DFT results

1. monoclinic Ga2O3, Ge_Ga–C_O complex: PBE0 (remark: C_O–Ge_Ga(+5) may not be converged; the host may rearrange around C_O–Ge_Ga(+5)) E(+/5+) - E_VBM 2.15 eV